First-principles data

monolayer H-MoTe2 on a polar monolayer of α-In2Se3-type Ga2S3, 1×1 on 1×1 cells, the polar layer strained to fit, the polar layer's dipole away from H-MoTe2, which lies on its sixfold side; HSE06 on r2SCAN+rVV10 geometries (remark: not checked against measurements); calculated band gap 0.6 eV